According to GGA-PBE, ordered In₁.₅Ga₀.₅S₃ (space group R3, rhombohedral) (-0.75% uniaxial deformation along [112̄0]) has a calculated smallest direct gap of 0.380 eV.